First-principles data

PBEsol run on 90.0° [110] (-1 1 0)/(0 0 -1) asymmetric tilt grain boundary in CsCl-type NiAl (remark: not checked against measurements) finished: grain boundary energy = 1.18 J/m^2